Computed values

We ran DFT (PBEsol) on AuHg4 (I4/mmm) (on the lattice of AuAg4) and found that its density of states within about 0.2 eV of the Fermi level is 0.336 states/eV per atom.
We ran DFT (PBEsol) on C2 Cr3 (P4/mbm) (ε$_{biax}$ = +1% in the (110) plane) and found that its density of states within about 0.2 eV of the Fermi level is 0.940 states/eV per atom, its energy relative to the unstrained cell is 2.736 meV/atom and its mean in-plane stress, positive in tension is 5.402 GPa.
We ran r2SCAN meta-GGA on Ca1 Co2 La1 Si4 (Amm2) and found that its density of states within about 0.2 eV of the Fermi level is 0.569 states/eV per atom.
When Al3 Co3 Ni2 Ti2 (P4mm) (external pressure of 6 GPa) is calculated with r2SCAN meta-GGA (remark: doubtful: the cells may be in different spin or electronic states, so their differences needn't come from the stated change), the density of states within about 0.2 eV of the Fermi level is 0.601 states/eV per atom, the spin polarisation near the Fermi level is 10.92 % and the largest spin moment on one atom is 1.140 μB.
We ran SOGGA on Cr4 Si1 V3 (Pmmm) and found that its density of states within about 0.2 eV of the Fermi level is 0.996 states/eV per atom.
We ran HSE12s on Ag2 In2 Mg1 Sr1 (P-3m1) and found that its density of states within about 0.2 eV of the Fermi level is 0.387 states/eV per atom.
When Ti5Ru3 (P4/mmm) is calculated with HSE06 hybrid DFT, the density of states within about 0.2 eV of the Fermi level is 0.512 states/eV per atom.
We ran HSE06 hybrid DFT on Co1 Ge1 Sr2 (R3m) (in the Sr$_{2}$IrGe lattice) and found that its density of states within about 0.2 eV of the Fermi level is 0.669 states/eV per atom.
When Al1 Co2 Cu2 Rh1 (Imm2) is calculated with DFT (PBEsol), the density of states within about 0.2 eV of the Fermi level is 0.984 states/eV per atom, the spin polarisation near the Fermi level is -43.71 % and the largest spin moment on one atom is 1.446 μB.
When Se6 Sn2 V1 (P-31m) is calculated with r2SCAN+rVV10+SOC (remark: not the ground state; doubtful), the density of states within about 0.2 eV of the Fermi level is 0.411 states/eV per atom.
We ran DFT-LDA on Co2 Ir1 Ni2 (C2/m) and found that its density of states within about 0.2 eV of the Fermi level is 1.456 states/eV per atom, its spin polarisation near the Fermi level is -30.96 % and its largest spin moment on one atom is 1.552 μB.
We ran HSE06 hybrid DFT on Bi1 Ru1 Ti6 (Pm-3) (external pressure of 6 GPa) and found that its density of states within about 0.2 eV of the Fermi level is 0.611 states/eV per atom.
We ran DFT-LDA on P1 V2 (I4/mcm) and found that its density of states within about 0.2 eV of the Fermi level is 1.006 states/eV per atom.
We ran DFT (PBEsol) on Ir1 Sb1 (P6$_{3}$mc) and found that its density of states within about 0.2 eV of the Fermi level is 0.455 states/eV per atom, its mean Fermi velocity is 7.105 10⁵ m/s and its energy relative to the P63/mmc structure is 522.2 meV/atom.
When Al1 Pt1 Ta6 (Pm-3) is calculated with r2SCAN meta-GGA, the density of states within about 0.2 eV of the Fermi level is 1.086 states/eV per atom, the shear modulus (Hill average) is 104.9 GPa, the Young's modulus (Hill average) is 270.8 GPa, the elastic constant C11 is 404.7 GPa, the elastic constant C12 is 121.9 GPa and the elastic constant C44 is 85.71 GPa.
We ran optB88-vdW on inverse Heusler Mn$_{2}$CoSi and found that its density of states within about 0.2 eV of the Fermi level is 0.774 states/eV per atom, its mean Fermi velocity is 1.350 10⁵ m/s, its spin polarisation near the Fermi level is 98.84 % and its largest spin moment on one atom is 2.653 μB.
When Sb2 Sr1 Zn2 (P-3m1) ([1-100] axis strained uniaxially by +1.2%) is calculated with rev-vdW-DF2, the density of states within about 0.2 eV of the Fermi level is 0.049 states/eV per atom.
When N1 Ti1 Y3 (Pm-3m) is calculated with DFT (PBEsol) (remark: doubtful), the density of states within about 0.2 eV of the Fermi level is 1.257 states/eV per atom and the largest spin moment on one atom is 1.068 μB.
We ran WC on Al2 U1 (Fd-3m) ([001] axis strained uniaxially by +2.4%) and found that its density of states within about 0.2 eV of the Fermi level is 1.769 states/eV per atom, its spin polarisation near the Fermi level is 38.09 % and its largest spin moment on one atom is 1.995 μB.
When Mo4 Sc1 W1 (C2/m) is calculated with r2SCAN meta-GGA, the density of states within about 0.2 eV of the Fermi level is 0.633 states/eV per atom.
When Hg4 Pb1 Se2 Te3 (C2/m) is calculated with DFT (PBEsol), the density of states within about 0.2 eV of the Fermi level is 0.406 states/eV per atom.
When Fe3Co3Mn2 (Fmmm) is calculated with HSE06 hybrid DFT, the density of states within about 0.2 eV of the Fermi level is 0.256 states/eV per atom, the spin polarisation near the Fermi level is -13.06 % and the largest spin moment on one atom is 3.688 μB.
We ran AM05+SOC on Cs1 Mo1 O6 Te1 (P312) and found that its density of states within about 0.2 eV of the Fermi level is 0.201 states/eV per atom.
When Cu1 Pt1 Rh1 Ti1 (Pmmm) (external pressure of 6 GPa) is calculated with HISS, the density of states within about 0.2 eV of the Fermi level is 0.133 states/eV per atom.